DFT results

formula  system  method  remark  nuclear quadrupole coupling constant C_Q of ¹⁷O [MHz]
a-InGaZnO4 model prepared by cooling at 3 K/ps  O atom (bonded to 1 In, 1 Ga and 1 Zn; 2.93 Å from the defect) at interstitial H (charge +1; as a hydroxyl; nearest metals Ga at 2.5 Å, Ga at 2.5 Å, In at 2.7 Å, In at 2.7 Å and In at 3.0 Å)  LAK on r2SCAN geometries  such values missed their lab check; a learned potential made the glass  4.82